orthorhombic antimony(III) selenide (temperature: 600, bands: hse06, carriers: electrons, doping: 19) was studied in strained cells' stresses (r²SCAN+rVV10), where its longitudinal elastic modulus (AMSET input) equals 45 GPa.
CaZn2As2 (P-3m1) (temperature: 600, bands: hse06, carriers: electrons, doping: 19) was studied in strained cells' stresses (r²SCAN), where its longitudinal elastic modulus (AMSET input) equals 120 GPa.